Computed values

According to PET-MAD-S 1.6 (machine-learned potential), the tetragonal V7Ge(100) surface [I4/mmm] (4.2 Å film) has a surface energy γ of 2.49 J/m2.

According to vdW-DF2, the tetragonal Rh5Ni(110) surface [P4/mmm] (5.7 Å film) (remark: doubtful: it includes the strain energy of another functional's geometry) has a surface energy γ of 1.77 J/m2.

According to DFT-HSE06, the (110) surface of Sr2MgAu [P4/mmm] (8.1 Å film) (remark: doubtful: it includes the strain energy of another functional's geometry) has a surface energy γ of 0.48 J/m2.

At the DFT-r2SCAN level, the tetragonal FeCu2Al4(101) surface [I4/mmm] (3.8 Å film) shows a surface energy γ of 1.66 J/m2.

According to r2SCAN+SOC, the rhombohedral La2PtPd(11-20) surface [R-3m] (4.2 Å film) (remark: doubtful: it includes the strain energy of another functional's geometry) has a surface energy γ of 0.97 J/m2.

According to DFT-HSE06, the tetragonal RbK2NbO4(100) surface [I-42m] (5.9 Å film) (remark: doubtful: it includes the strain energy of another functional's geometry) has a surface energy γ of 0.32 J/m2.

According to DFT-PBEsol, the (010) surface of MgMnZn6 [Amm2] (4.1 Å film) has a surface energy γ of 1.24 J/m2.

At the DFT-r2SCAN level, the tetragonal Cu8In(100) surface [I4/mmm] (11.6 Å film) shows a surface energy γ of 1.61 J/m2.

According to PET-OMat-S (machine-learned potential), the orthorhombic CaMgS2(001) surface [Cmcm] (16.4 Å film) has a surface energy γ of 0.28 J/m2.

According to DFT-HSE06, the (110) surface of MgScIrNi [F-43m] (11.0 Å film) (remark: doubtful: it includes the strain energy of another functional's geometry) has a surface energy γ of 1.65 J/m2.

According to DFT-HSE06, the monoclinic Sr3Mg2Al4(010) surface [C2/m] (9.6 Å film) (remark: doubtful: it includes the strain energy of another functional's geometry) has a surface energy γ of 0.71 J/m2.

At the r2SCAN+rVV10 level, the orthorhombic TlPbBr3(110) surface [Cmcm] (12.4 Å film) (remark: doubtful: it includes the strain energy of another functional's geometry) shows a surface energy γ of 0.28 J/m2.

At the MACE-MPA-0 (machine-learned potential) level, the hexagonal Ba2LaAg6(10-10) surface [P6/mmm] (14.4 Å film) shows a surface energy γ of 0.57 J/m2.

According to vdW-DF-cx, the tetragonal Ba2AgSbO6(100) surface [I4/m] (5.6 Å film) (remark: doubtful: it includes the strain energy of another functional's geometry) has a surface energy γ of 1.10 J/m2.

At the DFT-HSE06 level, the monoclinic LaTl5Te4(110) surface [C2/m] (8.9 Å film) shows a surface energy γ of 0.26 J/m2.

According to HSE12, the rhombohedral Ag6Cu(11-20) surface [R-3] (11.2 Å film) (remark: doubtful: it includes the strain energy of another functional's geometry) has a surface energy γ of 0.97 J/m2.